GdB2 on a β-Ga2O3(-201) substrate by DFT (r2SCAN) => specific interfacial energy -2.90 J m⁻²